{"formula": "O vacancy at the 180° domain boundary on the (100) plane in polar Pca2₁ HfO2", "case": "with the tetragonal pattern reversed and the polar layers in register, charge +1, defect at (0.25, 0.75, 0.25) of the non-polar parent's cell, 3-fold O site, one defect per 51 Å² of wall, wall moving with oxygen crossing the cation plane", "xc": "PBEsol on r²SCAN+rVV10 geometries", "remark": "not checked against measurements; the wall slides freely from some places; uncorrected for its images' field, which can attract the wall", "highest overall climb for the wall to pass the defect (easier direction) [eV]": 0.676, "highest overall climb for the wall to pass the defect (harder direction) [eV]": 0.693}